Calculated properties

At the EAM (force field) level, CoAgCu (space group I4mm) shows a min. optical phonon freq. at Γ (imag. as negative) of 116.1 cm^-1.